Simulation summary

Compound  Space group  Case  Functional  EA [eV]
CuGeNO  Pmc2_1  (010) facet, t_film = 13.5 Å  SOGGA  4.83